First-principles data

When a recoiling As atom in ordered In0.5Ga0.5As (CuAu-ordered ZB, first shell 2 Ga and 2 In, 144 atoms per supercell, 0 K, recoil direction [1 -0.47 -0.69], 56° off the closest bond, b = 1.2 Å from the In atom 4.8 Å downstream) is calculated with r2SCAN molecular dynamics (remark: not checked against measurements), the E_d (any lasting lattice damage) is 12.5 eV and the threshold displacement energy for Frenkel pair formation (not necessarily involving the struck atom) is 12.5 eV.
We ran r2SCAN molecular dynamics on a recoiling P atom in InP (F-43m) (bonded to 4 In, 144-atom cell at 0 K, kicked about 3° off [-1-1-1], 3° from pointing at a bonded neighbour, on a line that passes 0.1 Å from the In atom 2.5 Å ahead) (remark: not checked against measurements; may be off, as a trajectory didn't conserve energy well) and found that its E_d (any lasting lattice damage) is 16.4 eV and its threshold displacement energy for Frenkel pair formation (not necessarily involving the struck atom) is 16.4 eV.